Computed values

1. bare p(2×2) buckled-dimer (100) surface of silicon modified by adding 0.8 HF per square nanometer, recoil ejection of F from the surface, F knocked outward at 0° to the surface normal, no atom higher, 1 F-Si bond to the substrate, 1.18 nm² supercell at 0 K: RPBE on r2SCAN geometries (remark: the same calculation in r2SCAN missed its lab check on differences between elements' cohesive energies) unrelaxed removal energy of neutral F (all atoms fixed) 5.57 eV
2. 1,3-dimethylimidazol-2-ylidene adsorbed on dried amorphous SiO2, with strained, exposed Si and 1.4 free OH per nm², coverage 0.69 per nm², intact: r2SCAN+rVV10 (remark: one small patch, and a learned potential made the glass; the surface is metastable, as it has a lower form) adsorption-induced deformation energy of the surface 1.42 eV, ΔE_def of the adsorbate 0.14 eV, interaction energy between the distorted adsorbate and distorted surface -4.42 eV, nonlocal correlation contribution to the adsorption energy (dispersion) -0.36 eV
3. the gas-phase dissociative electron attachment e⁻ + GeH(OMe) → GeH + OCH3⁻: ωB97M-V//ωB97X-D3(BJ) (remark: not checked against measurements) 0 K thermochemical threshold energy 2.26 eV
4. wurtzite ZnO with Be on 8.33% of the cation sites, (0001) film at -2% biaxial strain, one quasi-random Zn44Be4O48 cell: r2SCAN+rVV10 Q_Bader(Zn), mean 1.29 e, Q_Bader(Be), mean 1.76 e, Q_Bader(O), mean -1.33 e
5. F atom transfer from adsorbed WOF4 to the Si-terminated (112) surface of tetragonal WSi2, leaving WOF3*: harmonic transition-state theory on r2SCAN+rVV10//rev-vdW-DF2 (remark: the same calculation in rev-vdW-DF2 missed its lab check on barriers; the saddle is mainly another motion than the bond's breaking) log10 k_fwd (s⁻¹) at 200 °C 13.0, log10 k_fwd (s⁻¹) at 300 °C 13.1, log10 k_fwd (s⁻¹) at 400 °C 13.1, log10 kb (s⁻¹ per site, unit coverages) at 300 °C -10.3, log10 γ at 300 °C, γ = reaction probability per gas-surface collision 0.0
6. monoclinic HfO2, F-F pair (F_i–F_O), charge +1, spin 1/2, on the O site with 3 Hf at a mean 2.08 Å, about C1 symmetry, nucleus: Hf with 6 O at 2.04 to 2.22 Å and 2 F at 2.22 to 2.43 Å, 2.21 Å from the atom with the most spin: DD-PBE0 on HSE06 geometries (remark: a lower, rearranged state exists) net spin within the atom's Voronoi cell -0.003 electrons
7. gaseous WCl4S in the saturated vapor over solid W4Cl16S4, crystalline molecular solid, P21/c symmetry, primitive-cell Z = 2: r2SCAN+rVV10//rev-vdW-DF2 (remark: the same calculation in rev-vdW-DF2 missed its lab check on differences between like compounds; melting and decomposition are ignored) mole fraction in the saturated vapor at a total pressure of 1 Torr 1
8. gaseous Os(OH)2, name: dihydroxoosmium: ωB97M-V//ωB97X-D3(BJ) (remark: not checked against measurements) vertical photodetachment energy of the anion 2.16 eV